{"formula": "tetragonal SiS₂", "case": "[100] axis strained by +1%, remaining dimensions unchanged", "xc": "DFT (PBEsol)", "frequency of the lowest Γ-point optical mode (negative values denote imaginary frequencies) [cm-1]": 112.0}